- ordered BaZr0.5Ti0.5N2 (P4mm): LAK volume 17.6 Å³ per atom
- HgHf2I2Br2 (C2/m): HISS computed band gap 1.33 eV
- AgScSrTe3 (Cmcm): DFT (PBEsol) shear modulus (Hill average) 20.16 GPa, Young's modulus (Hill average) 52.46 GPa, Poisson's ratio (Hill average) 0.301, longitudinal speed of sound in a polycrystal 3.382 km/s, transverse speed of sound in a polycrystal 1.804 km/s
- ordered Ba0.5Ca0.5AgAs (P-3m1): optB88-vdW shear modulus (Hill average) 28.55 GPa, Young's modulus (Hill average) 72.15 GPa, elastic constant C11 112.4 GPa, elastic constant C12 44.74 GPa, elastic constant C13 25.61 GPa, elastic constant C33 64.96 GPa
- CrGeF6 (P-1), on the lattice of CuGeF6: r2SCAN meta-GGA lowest optical phonon at the zone centre (negative if imaginary) 125.8 cm⁻¹
- HgPb4S5 (I4): optB86b-vdW (remark: doubtful: it includes the strain energy of another functional's geometry) energy of formation -0.54 eV per atom
- Tl3SbSe3 (R3m): DFT (PBEsol) volume 29.0 Å³ per atom
- KY2F7 (Cmmm): mBEEF (remark: doubtful) hole mass (harmonic mean over directions) 2.302 m_e